Computed values

1. Al/Ru-terminated RuAl(110) surface with adsorbed Ru(CH₂C(CH)CH₂): rev-vdW-DF2 shortest bond from adsorbate Ru to surface Ru 2.34 angstrom, smallest bond length between Ru of the adsorbate and Al of the surface 2.45 angstrom, smallest bond length between C of the adsorbate and Ru of the surface 2.04 angstrom, smallest bond length between C of the adsorbate and Al of the surface 2.36 angstrom, d_max(C-C) within the adsorbate 1.51 angstrom, d_Ru–C of the adsorbed species 2.06 angstrom